When Ge3Te2S [P-3m1] is calculated with r2SCAN+rVV10, the modulus of elasticity in shear is 47 GPa and the E-modulus is 112 GPa.
When the (10-14) surface of Mn2Ti3Sn(PO4)6 [R3] is calculated with DFT (r2SCAN) (remark: may be polar), the surface energy σ is 0.51 J/m^2.